{"formula": "m-HfO2", "case": "Sc substituting for Hf neighboring a Cu interstitial, total spin moment of 1 μB in the -1 charge state and 0 μB in the -2 charge state", "xc": "HSE06 hybrid DFT", "remark": "one charge is never the lowest (negative U)", "mass-weighted displacement ΔQ between the charge states (-1/-2) [amu^½ Å]": 2.51, "largest displacement of an atom between the charge states (-1/-2) [Å]": 0.14}